First-principles data

Sc₃PdGa₅ (P6̄2m), Pb-for-Ga substitution (12-fold site), 20% Pb by r2SCAN+SOC -> density of states within about 0.4 eV of the Fermi level 0.404 states/eV per atom
Ti₄ZnGe₇ (I4̄m2) by SCAN -> density of states within about 0.4 eV of the Fermi level 0.374 states/eV per atom
ordered ScAs₀.₅Sb₀.₅ (C2/m) by HSEsol+SOC -> density of states within about 0.4 eV of the Fermi level 0.133 states/eV per atom
V₂Mn₃CoSi₂ (R3m), Pt-for-Co substitution, 1 in 4 by DFT (PBEsol) -> density of states within about 0.4 eV of the Fermi level 0.558 states/eV per atom
La₃Ru₂Sn₇ (P2/m), In-for-Sn substitution (site 3 of 4), 1 in 14 by DFT (r2SCAN) -> density of states within about 0.4 eV of the Fermi level 0.599 states/eV per atom
Sn₄S₅SeTe₂ (Pm) by r2SCAN+SOC -> density of states within about 0.4 eV of the Fermi level 0.191 states/eV per atom
LaCrOSe₂ (C2/m), Sn-for-Cr substitution (12-fold site), 1 in 6 by DFT (r2SCAN) -> density of states within about 0.4 eV of the Fermi level 0.117 states/eV per atom, spin polarisation near the Fermi level 17.38 %, net spin moment of the cell 14.74 μB, largest spin moment on one atom 3.139 μB
Ta₁₁Nb (Cmmm) by MN15-L -> density of states within about 0.4 eV of the Fermi level 1.279 states/eV per atom
AuSn₃Te₄ (R3m) by HSEsol -> density of states within about 0.4 eV of the Fermi level 0.332 states/eV per atom
Ti₂NbGe (P2₁/m) by HSE12s -> density of states within about 0.4 eV of the Fermi level 0.556 states/eV per atom, energy of mixing from Ti3Ge and Nb3Ge in the Cmcm structure 14.03 meV/atom
Ti3SiGe2 (P63/mmc), neutral Si vacancy, 36-atom cell by DFT (PBEsol) -> density of states within about 0.4 eV of the Fermi level 0.492 states/eV per atom
Y₄CSeS₂ (P2/m), Br-for-S substitution (site 2 of 2), 1 in 8 by optPBE-vdW -> density of states within about 0.4 eV of the Fermi level 0.311 states/eV per atom
ZrNb₂N₃ (P6̄m2), O-for-N substitution (site 1 of 3), 1 in 24 by DFT (PBEsol) -> density of states within about 0.4 eV of the Fermi level 0.301 states/eV per atom
Cu₃Si₂ (R3̄m) by vdW-DF3-opt2 -> density of states within about 0.4 eV of the Fermi level 0.284 states/eV per atom
PuNi₃ (R3̄m) by DFT (r2SCAN) -> density of states within about 0.4 eV of the Fermi level 1.385 states/eV per atom, spin polarisation near the Fermi level 63.19 %, largest spin moment on one atom 5.062 μB
Zr₁₀Ga₃Sb₃ (P6̄2m) by DFT (r2SCAN) -> density of states within about 0.4 eV of the Fermi level 0.557 states/eV per atom
Ca₃AlO (Pm3̄m) by vdW-DF-cx+U -> density of states within about 0.4 eV of the Fermi level 0.549 states/eV per atom
B2 RuAl, Pb-for-Ru substitution, 1 in 16 by r2SCAN+rVV10 -> density of states within about 0.4 eV of the Fermi level 0.581 states/eV per atom
TaPd₁₄Cu (P4/mmm) by hybrid DFT (HSE06) -> density of states within about 0.4 eV of the Fermi level 0.637 states/eV per atom
GdCd2 (P6/mmm) by LDA (VWN) -> density of states within about 0.4 eV of the Fermi level 1.689 states/eV per atom, spin polarisation near the Fermi level -55.84 %, largest spin moment on one atom 7.031 μB
NbSe₂ (P6₃/mmc), Ge-for-Se substitution (site 2 of 2), 1 in 32 by HSE06+D3(BJ) -> density of states within about 0.4 eV of the Fermi level 0.477 states/eV per atom
TaMoS₃Se (R3m) by HSE06+D3(BJ) (remark: doubtful: the cells may differ in a second way, such as a distortion that only some of them made, so their differences needn't come from the stated change) -> density of states within about 0.4 eV of the Fermi level 0.309 states/eV per atom
Y₅Sn₃ (P6₃/mcm), Sb-for-Sn substitution, 1 in 12 by DFT (r2SCAN) -> density of states within about 0.4 eV of the Fermi level 0.604 states/eV per atom
Sb₁₀Se₃ (R3̄m), neutral vacancy on the Sb sublattice (site 2 of 5), 52-atom cell by MS1 -> density of states within about 0.4 eV of the Fermi level 0.240 states/eV per atom